First-principles data

Within MS0, a neutral Te vacancy (site 2 of 3) in SnGe4S2Te3 (Cm) (30-atom cell) is found to have a calculated gap between filled and empty levels of 0.000 eV.